Computed values

According to DFT (r2SCAN), Bi2PtO4 (P4/ncc, no. 130) has a unscreened plasma energy of free electrons of 1.61 eV, a least unscreened plasma energy over polarisations of 1.05 eV, a sunlight absorbed by an opaque piece of 78 %, a daylight through a 10 nm film of 76 %, a width of hyperbolic range of 0.13 eV and a mean interband ε2 from 800 to 2500 nm of 2.3.